DFT results

* ZrO2 in the tetragonal P42/nmc structure with Al replacing 12.5% of the cations and F replacing 6.25% of the anions, σ = 0, single SQS configuration, Zr28Al4O60F4: HSE06 (remark: not checked against measurements; the tetragonal cell is distorted, and is tetragonal only on average) direction-averaged optical permittivity 4.41
* the transition state of the gas-phase protolysis Al(C2H5)3 + N2H4 → Al(NH2NH)(C2H5)2 + C2H6, singlet path: ωB97X-D3(BJ) unsigned imaginary frequency νi 1478 cm⁻¹, Al–H bond length (additional bond between the reactants) 1.78 Å, bond order (Mayer) of the additional Al···H bonding interaction between the reactants 0.17, Hirshfeld charge of the first reactant fragment -0.04 e
* NbI3 (P63/mcm): r²SCAN+rVV10//rev-vdW-DF2 (remark: not checked against measurements; has imaginary modes; open d shells are described poorly without a U) ΔGf(200 °C) from Nb(s) and I2(g, 1 bar), harmonic approximation -0.590 eV/atom, ΔGf(300 °C) from Nb(s) and I2(g, 1 bar), harmonic approximation -0.532 eV/atom, ΔGf(400 °C) from Nb(s) and I2(g, 1 bar), harmonic approximation -0.476 eV/atom
* pristine Ru(0001), reaction Ru(tmm)(CO)3 → Ru(tmm)(CO)2* + CO* (Ru(tmm)(CO)3 = tricarbonyl(trimethylenemethane)ruthenium) at a full inhibitor layer of (dimethylamino)trimethylsilane (bound by SiMe3(NMe2) → SiC5H14N* + ½ H2; 1.9 per nm²), cell footprint 1.57 nm²: rev-vdW-DF2//r²SCAN+rVV10 (remark: not checked against measurements; the inhibitors move aside, over an unknown barrier; the top may be a constrained point on the way into the layer) transition-state energy referenced to the reactants at infinite separation 0.97 eV, change in transition-state energy due to the inhibitor (inhibited − uninhibited, most favorable site on each) 4.31 eV